First-principles data

PBEsol ΔSCF on r²SCAN+rVV10 geometries predicts that an N atom (in C9H24HfN3; bonded to 2 C and Hf, and to Ti of the surface; one of 2 alike) of the adsorbed product of the step Hf(NEtMe)4 → Hf(NEtMe)3* + NEtMe* on bare TiN(100) (coverage 0.86 per nm²) (remark: not checked against measurements; the product may have lower forms; the hole is probably overscreened in this small cell) has a core-level N 1s binding-energy shift (relative to N bonded to 2 C and Hf in gaseous Hf(NEtMe)4, after adding the adsorbate-free surface's work function) of -0.65 eV.
CCSD(T)//PBE0-D3(BJ) predicts that the gas-phase reaction [Ga(OtBu)]2 → 2 Ga(OtBu) (remark: not checked against measurements) has an enthalpy of dissociation at 298 K of 118.3 kJ/mol.
RPBE//r²SCAN+rVV10 predicts that the etch step (*Si)GeBr3 + H2O(g) → *SiH + GeBr3(OH)(g) (H2O breaking the last Ge-Si back bond) on Si(111), with one H on each top Si atom (1.15 nm² cell) (remark: not checked against measurements) has an E_ads of the reactant (negative if bound) of 0.04 eV, a reaction energy from separated reactants to separated products of -0.07 eV, a reaction energy ΔEr (free reactants to adsorbed products, desorption excluded) of 0.12 eV and a desorption energy E_des of the volatile product of -0.19 eV.
r²SCAN predicts that silica (SiO2) in #152 (α-quartz structure, uniaxial tension along [2-1-13], all other stress components relaxed) (remark: the indices depend on the axes' setting, which may be turned 180° about c from the usual one; on a k-mesh that may miss the band edges) has a calculated Eg at 6.9% strain in tension of 6.25 eV, a calculated Eg at 7.2% strain in tension of 6.23 eV, a calculated Eg at 7.5% strain in tension of 6.22 eV, a calculated Eg at 8.8% strain in tension of 6.16 eV, a calculated Eg at 10% strain in tension of 6.08 eV and a calculated Eg at 12.5% strain in tension of 5.88 eV.